Compound & System & Theory & Remark & Result \\
\hline
surface reaction Si$_2$H$_6$_ads → SiH$_3$SiH$_2$_ads + H_ads on Mo(110) with 7.1 × 10¹⁴ cm⁻² of preadsorbed F & 1.12 nm² cell & rev-vdW-DF2 & this method missed its lab check on clean surfaces' barriers; the barrier may be far too high, as the path may not begin at the reactant's lowest pose; the layer rearranges into a higher form than its reference, and a lower one may exist & transition-state energy relative to the gas-phase reactant -2.05 eV \\
an adatom of Sn on free-standing monolayer h-BN & - & r²SCAN+rVV10 & not checked against measurements & formation enthalpy of the neutral defect relative to α-Sn 2.90 eV \\